| crystal | symmetry | method | E_f [eV/atom] |
|---|---|---|---|
| LuWO4 | #13 | r2SCANh | -2.92 |
| Zr2MnFe3 | #166 | DFT (r2SCAN) | -0.19 |
| CaMg2N2 | #164 | hybrid DFT (HSE06) | -0.82 |
| InZr2Te4 | #10 | DFT (r2SCAN) | -0.88 |